DFT results

We ran hybrid DFT (HSE06) on an O vacancy near the interface of monoclinic HfO2(001) on amorphous SiO2 (5.9 Å into the monoclinic HfO2 from interface 1, at a site bonded to 3 Hf) (remark: one site in one model; this method missed its lab check) and found that its A_iso(177Hf) of the atom with the highest spin population, q = -1 is 17.8 MHz.